harmonic transition-state theory on rev-vdW-DF2 gives the reaction RhCl* → Rh* + Cl* on Si-terminated MnP-type RhSi(011) (axes b < a < c) precovered with 7.6 Cl per nm² (1.58 nm² surface supercell) (remark: this method missed its lab check on clean surfaces' barriers; the surface itself rearranges; the layer rearranges into a higher form than its reference, and a lower one may exist; the barrier may be too high, as the path starts above the reactants' lowest state; no saddle, and the path may rise further; may be too fast, as any rise to the separated fragments isn't counted) a log10 of the forward rate constant in s⁻¹ (200 °C) of -15.1, a log10 of the forward rate constant in s⁻¹ (300 °C) of -10.3 and a log10 of the forward rate constant in s⁻¹ (400 °C) of -6.9.
r2SCAN on r2SCAN+rVV10 geometries predicts that a C atom (in a molecule with no bond to the surface; bonded to N and 2 C; C-N 1.36 Å, C-C 1.40 to 1.41 Å) of intact adsorbed benzotriazole on H-covered Ru(0001) (θ = 1 ML, fcc sites) (surface coverage 0.99 nm⁻²) has a Bader charge of C (ground state) of 0.27 e.
RPBE + harmonic transition-state theory on rescaled r2SCAN geometries and vibrations predicts that P migration by the interstitial mechanism in IrSi [Pnma] (at rest P takes a site of Si and pushes that atom out, in the fastest direction, along [010], under 1 bar of P2, as if the solution stayed dilute and no compound formed) (remark: not checked against measurements; the lowest interstitial has a host atom off its site, which may take a high barrier to reach; in the undisturbed crystal it would dissolve less, bind to vacancies more strongly and perhaps move faster; one saddle of the network is mostly a move of host atoms, with an assumed prefactor; one hop wasn't confirmed by a DFT saddle, so a barrier may be higher) has a log10 of the permeability in atoms/(m s) (100 °C) of -15.5, a log10 of the permeability in atoms/(m s) (400 °C) of -0.9 and a log10 of the permeability in atoms/(m s) (800 °C) of 5.8.
rev-vdW-DF2 predicts that a bilayer of ZrSSe (S-Zr-Se from the bottom) on ZrSSe (Se-Zr-S from the bottom) sliding from AcB CaB to AcB AbC stacking (stacking listed bottom to top, anions in uppercase) (remark: not checked against measurements) has a lattice constant (fixed at the lone layer's) of 3.713 Å, a change in the electrostatic potential step (vacuum above minus below) of 37.6 mV, a switchable 2D polarization (half the magnitude of the change in the vertical dipole per area) of 0.167 pC/m, a 2D elastic constant C11 of one layer of 71.9 N/m and a 2D elastic constant C12 of one layer of 14.2 N/m.
r2SCAN meta-GGA gives Rh interstitial in a-Ta2O5 (q = +1, ensemble mean over amorphous models, lowest-energy site in each) (remark: a learned potential made the glass) a Bader charge of Rh of 0.66 e and a net spin moment of 0.0 μB.
HSE06 on r2SCAN geometries gives an O atom (bonded to 1 In and 2 Ga; 2.90 Å from the defect) at interstitial H (charge +1; as a hydroxyl; nearest metals Ga at 2.3 Å, In at 2.6 Å, In at 2.6 Å, Ga at 2.7 Å and Ga at 2.7 Å) in amorphous indium-gallium oxide (1:2 In:Ga) (remark: such values missed their lab check; a learned potential made the glass) a quadrupole coupling C_Q of ¹⁷O of 5.59 MHz.
TASK gives Cu on Ga's site with added H near the interface of amorphous SiO2 on amorphous InGaZnO4 (2.8 Å into the amorphous InGaZnO4 from interface 1) (remark: one site in one model; the glass itself may hold the carrier; not checked against measurements) a transition level above valence band of amorphous InGaZnO4 (0/-1) of 2.03 eV.
HSE06 hybrid DFT gives the O self-interstitial next to Ti at the Zr position in baddeleyite (zirconia) (most favourable atomic arrangement for each defect charge) (remark: not checked against measurements) a change in formation energy at a hydrostatic volume change of -1.5% (charge -2, Fermi level at the valence band top) of -47 meV, a change in formation energy at a hydrostatic volume change of +1.5% (charge -2, Fermi level at the valence band top) of 76 meV, a change in formation energy at -2% biaxial strain in the (001) plane (charge -2, Fermi level at the valence band top) of -35 meV, a change in formation energy at +2% biaxial strain in the (001) plane (charge -2, Fermi level at the valence band top) of 118 meV, a change in formation energy at -1% strain under uniaxial stress along [100] (charge -2, Fermi level at the valence band top) of -39 meV and a change in formation energy at +1% strain under uniaxial stress along [100] (charge -2, Fermi level at the valence band top) of 52 meV.
PBEsol on HSE06 geometries gives interstitial F in InGaZnO4 [P2/m] (Ga and Zn ordered in rows, charge +2, spin 3/2, about Cs symmetry, nucleus: In with 6 O at 2.14 to 2.25 Å, 7.38 Å from the atom with the most spin, mean of 2 alike) (remark: the isotropic part lacks core polarization) an isotropic ¹¹⁵In hyperfine coupling a of -4.74 MHz and an axial ¹¹⁵In hyperfine coupling b (A∥ = a + 2b) of 0.09 MHz.
HSE06 on r2SCAN+rVV10 geometries gives HfO2:Sc (Pca2₁, 12.5% cation-site substitution, 3.12% of O sites vacant for charge balance) (film constrained in plane to the (111) net of the polar phase, biaxially strained by +2%, own lowest-energy orientation, alloy modeled by one Hf28Sc4O62 SQS) (remark: not checked against measurements) an energy relative to the polar Pca21 film of 0.0 meV per formula unit.
rev-vdW-DF2 predicts that the band of the symmetric O-C stretch of CH bonded to two O (one mode per cell) at the reacting site after the step O-Ru(C5H5)* + HCOOH → O-Ru(O2CH)* + CpH (earlier: RuCp2 binds at O-H and loses Cp as CpH) on (101) surface of α-cristobalite SiO2 with 4.9 Q³ silanols/nm² (1.6 nm² supercell) (remark: the product may have lower forms) has a mean length of the stretching bonds of 1.279 Å.
HISS gives a regular silicon–oxygen bond near the interface of monoclinic HfO2(001) on amorphous SiO2 (0.6 Å into the amorphous SiO2 from interface 1, total charge 0, reaction: Si-O + a free H atom → Si• + H-O) (remark: one path at one site in one model; the bonds that change differ from those named; the path may cross electronic states; not checked against measurements) a forward barrier of 0.63 eV and a reverse barrier of 0.41 eV.
r2SCAN meta-GGA predicts that Mn at the N position in hexagonal vanadium nitride (VN) [#187] (chemical-potential range limited by precipitation of the pure elements or by vacancies forming spontaneously, without other compounds as competing phases) (remark: not checked against measurements) has a solution energy (V-rich, Mn from bulk Mn) of 4.93 eV and a solution energy (N-rich, Mn from bulk Mn) of 7.64 eV.
a mean-field microkinetic model on rev-vdW-DF2 (worse than guessing on published processes) predicts that thermal atomic layer deposition of CoSi2 on the Co/Si-terminated (110) surface of CoSi2 by sequential exposure to Co(tmeda)Cl2 and SiH2I2 (doses: 10 Pa for 2 s then 100 Pa for 10 s, with 5 s purges, tmeda: tetramethylethylenediamine) (remark: this model missed its lab check; growth from the precursor alone may be false; the model has no sink for the precursor's carbon, so any that stays limits growth; some by-products' volatility is assumed; by-products leave only because the model's crowding weakens their binding; a dose's limit may be the assumed depth at some temperatures) has a lowest temperature of the ALD window (scanned from 50 to 400 °C) of 250 °C.
ωB97M-V/SMD//B3LYP-D4 predicts that the first intermediate in the aqueous cleavage of the Si-O bond of SiF3-OAl(OH)3⁻ (a cluster model of a silicate of Al) by F⁻ (3 further explicit waters, etchant at 1 mol/L, associative path; at this point: adduct) (remark: continuum solvation is poor at so high a charge) has a Si-O Wiberg bond order (bond to the leaving group) of 0.79, an intrinsic atomic orbital charge on the central Si of 2.02 e and an intrinsic atomic orbital charge on the leaving O of -1.08 e.
HSE06 hybrid DFT predicts that V_O with added N near the a-Al2O3/a-InGaZn4O7 interface (6.4 Å into the a-InGaZn4O7 from interface 1) (remark: one site in one model) has a net spin moment (charge state +4) of 1 μB, a length of the N atom's shortest bond, to O (charge state +4) of 1.320 Å, an intrinsic atomic orbital (IAO) charge of the N atom (charge state +4) of -0.02 e and a largest Hirshfeld spin of one atom, on N (charge state +4) of 0.57 μB.
DLPNO-CCSD(T)/CBS//B3LYP-D4 plus ωB97M-V/SMD solvation gives the aqueous-phase reaction between H2O and Si(OH)3(Ge(SiH3)3) producing Si(OH)4 and GeH(SiH3)3 (solutes in molecular (undissociated) form, 1 M in pure water, implicit solvation only) (remark: checked against only a few measurements) a Gibbs energy of reaction at 25 °C of -97.7 kJ/mol.
DD-PBE0 on HSE06 geometries gives N at the O position next to Ga at the Hf position in HZO (HfZrO4) [#7] (polar orthorhombic phase, Hf and Zr in alternate (001) planes, charge +3, spin 1/2, on the O site with 1 Hf and 2 Zr at a mean 2.11 Å, about C1 symmetry, nucleus: Ga with 4 O at 1.84 to 1.97 Å and 1 N at 1.93 Å, part of the defect, 1.93 Å from the atom with the most spin) (remark: the isotropic part lacks core polarization) an isotropic ⁶⁹Ga hyperfine coupling a of 153 MHz and an axial ⁶⁹Ga hyperfine coupling b (A∥ = a + 2b) of 14.6 MHz.
PBEsol ΔSCF on r2SCAN+rVV10 geometries predicts that a C atom (in C6H18N3Si; bonded to 3 H and N; C-N 1.48 Å; one of 5 alike) of reacted SiH(NMe2)3 (split into C6H18N3Si (on Pt) and H (on Pt)) on adsorbate-free Pt (111) facet (surface coverage 0.94 nm⁻²) (remark: not checked against measurements; other products may be lower) has a core-level C 1s binding-energy shift (relative to C bonded to 3 H and N in gaseous SiH(NMe2)3, after adding the adsorbate-free surface's work function) of 0.02 eV.
PW6B95-D3(BJ)//ωB97X-D3(BJ) gives the gas-phase adduct of Hf(NH2)2F2 with NH3 preceding protonolysis to Hf(NH2)3F and HF (singlet spin state) (remark: not checked against measurements) an enthalpy at 298 K relative to the separated reactants of -73.1 kJ/mol.
LAK on r2SCAN geometries gives an O atom (of a hydroxyl; neighbours Zn at 2.07 Å (which has 4 O), In at 2.14 Å (5 O); H at 0.994 Å; 0.99 Å from the defect) at interstitial H (charge -1; as a hydroxyl; nearest metals Zn at 2.5 Å, In at 2.6 Å, In at 2.9 Å, In at 2.9 Å and In at 3.0 Å) in amorphous indium-zinc oxide (5:1 In:Zn) (remark: such values missed their lab check; a learned potential made the glass; it may ionize in a larger cell; metals trap two of the electrons, and in HSE06 such forms are almost never as stable as charge +1) a quadrupole coupling C_Q of ¹⁷O of 5.89 MHz and a field-gradient asymmetry η of 0.85.
HSE06 hybrid DFT predicts that Tc on Zn's site in wurtzite ZnO [P63mc] (charge +3, spin 1, about C3v symmetry, nucleus: Tc with 5 O at 1.83 to 2.11 Å, part of the defect and with the most spin) (remark: transition-metal guests' couplings missed their lab check; the orbital term is left out, and may be large) has an isotropic ⁹⁹Tc hyperfine coupling a of -326 MHz and an axial ⁹⁹Tc hyperfine coupling b (A∥ = a + 2b) of 63.8 MHz.
r2SCAN meta-GGA predicts that an O atom (bonded to 4 Zn; 3.91 Å from the defect) at an O vacancy with one H 3.9 Å away (charge -1; as H on metal; the missing O was bonded to 1 In and 3 Zn; the metals nearest to the vacant site are In at 1.7 Å, Zn at 1.8 Å, In at 2.4 Å, In at 2.5 Å and Zn at 3.2 Å) in amorphous indium-zinc oxide (1:2 In:Zn) (remark: such values missed their lab check; a learned potential made the glass; it may ionize in a larger cell; metals trap two of the electrons, and in HSE06 such forms are almost never as stable as charge +1; includes a lasting rearrangement of the glass) has a quadrupole coupling C_Q of ¹⁷O of -3.09 MHz and a field-gradient asymmetry η of 0.85.
rev-vdW-DF2//r2SCAN+rVV10 gives GeH4 adsorption on NH2- and H-covered Si(100)-2×1, one NH2 and one H per dimer, all NH2 on the same side of the row (molecularly adsorbed at 0.85 per nm²) (remark: not checked against measurements) an adsorption energy (negative if bound) of -0.18 eV.
transition-state theory on r2SCAN+rVV10 gives a single Re adatom on the Ir(100) surface (remark: this method missed its lab check on barriers; the prefactor is assumed, and may be tenfold off) a rate per path of exchange with a surface atom (25 °C) of 0.16 s⁻¹, a rate per path of exchange with a surface atom (100 °C) of 72 s⁻¹, a rate per path of exchange with a surface atom (250 °C) of 78000 s⁻¹ and a rate per path of exchange with a surface atom (400 °C) of 3.8e+06 s⁻¹.
transition-state theory on r2SCAN+rVV10 predicts that the reaction Si-CH3 + H2S → Si-SH + CH4 of one molecule with one Si-CH3 bond in porous organosilicate glass (SiCOH) with two methyl groups to three Si (modelled as Si27C18O45H54) (at one 1.84 Å bond picked for a low product, with the attacked Si bonded to 3 O and 1 C, and the leaving C to 3 H and 1 Si at angles of 109°, 111° and 113° to the bond) (remark: not checked against measurements; the glass is a bond-switching model; may be several orders of magnitude too high; no tunnelling or back reaction) has a log10 of the rate constant in s⁻¹ (once the molecule is beside the bond, 25 °C) of -35.8 and a log10 of the rate per bond in s⁻¹ (in equilibrium with the gas at 1 bar, 25 °C) of -37.6.
RPBE + transition-state theory with r2SCAN vibrations gives the W adatom on the terminating Si layer of the C11b WSi2(101) slab (unreconstructed, termination with the lowest surface energy) (remark: the same calculation in r2SCAN missed its lab check on pure metals' adatoms; a lower path may exist; uses lower magnetic states in which it wasn't relaxed; this ideal face wouldn't be stable in equilibrium) a log10 of the defect's own diffusion coefficient in cm²/s at 300 °C (across [010]) of -17.6.
transition-state theory on ωB97M-V//r2SCAN+rVV10 predicts that the reaction N-H* + HfCl4 → N-HfCl3* + HCl (first ligand exchange) on β-Si3N4(0001), surface coverage 6.0 NH2 nm⁻² and 6.0 NH nm⁻² (surface cell area 1.50 nm²) (remark: r2SCAN+rVV10 missed its lab check on barriers; a higher saddle may lie on the way; a lower path may exist; the products lie above the transition state; this method's largest rise lies between other states) has a log10 of the rate constant of crossing the barrier in s⁻¹ (from the adsorbed state, 100 °C) of 3.7, a log10 of the rate constant of crossing the barrier in s⁻¹ (from the adsorbed state, 200 °C) of 5.7, a log10 of the rate constant of crossing the barrier in s⁻¹ (from the adsorbed state, 300 °C) of 6.9 and a log10 of the rate constant of crossing the barrier in s⁻¹ (from the adsorbed state, 400 °C) of 7.9.
RPBE//rev-vdW-DF2 predicts that HN(CH3)2 adspecies on the Al termination of NiAl(100) (remark: the same calculation in rev-vdW-DF2 missed its lab check on binding energies) has a harmonic free energy of adsorption at 10 Pa (200 °C) of 0.59 eV, a harmonic free energy of adsorption at 10 Pa (300 °C) of 0.85 eV and a harmonic free energy of adsorption at 10 Pa (400 °C) of 1.10 eV.
DD-PBE0 on HSE06 geometries gives the O self-interstitial next to La at the Al position in corundum (alumina) (charge +1, spin 1/2, about C1 symmetry, nucleus: O with 1 O at 1.32 Å, 2 Al at 1.89 to 2.09 Å and 1 La at 2.61 Å, 1.32 Å from the atom with the most spin) an isotropic ¹⁷O hyperfine coupling a of -30.8 MHz, an axial ¹⁷O hyperfine coupling b (A∥ = a + 2b) of -58.4 MHz, a quadrupole coupling eQVzz/h of ¹⁷O of -14.8 MHz and a net spin on the atom (in its Voronoi cell) of 0.300 electrons.
r2SCAN molecular dynamics gives the recoil ejection of In from the surface of uncovered In0.5Ga0.5As(110) substrate (single trajectory, In bonded to 3 As atoms of the slab and 0.71 Å lower than the highest atom, given 6.059 eV of kinetic energy along the outward normal, 1.46 nm² supercell, T = 0 K) a force pulling the In back (at 16.68 fs) of 1.74 eV/Å, a force pulling the In back (at 35.16 fs) of 2.12 eV/Å, a force pulling the In back (at 52.34 fs) of 1.23 eV/Å, a force pulling the In back (at 74.9 fs) of 0.67 eV/Å, a force pulling the In back (at 98.77 fs) of 0.68 eV/Å and a force pulling the In back (at 119.97 fs) of 0.88 eV/Å.
r2SCAN-D4/SMD//B3LYP-D4 gives Ge–Ge bond rupture on HF2⁻ attack in aqueous medium (germanium represented by the cluster GeH2(GeH3)–GeH3) (direct reaction in 1 M etchant without forming an adduct, 2 extra explicit solvent waters) (remark: this method missed its lab check) a Gibbs energy of the reactant complex relative to the separated reactants (25 °C) of 28.3 kJ/mol, a Gibbs energy of the transition state relative to the separated reactants (2 Ge-F bonds form, Ge-Ge breaks and H transfer, 25 °C) of 150.8 kJ/mol and a Gibbs energy of the product complex relative to the separated reactants (25 °C) of 40.0 kJ/mol.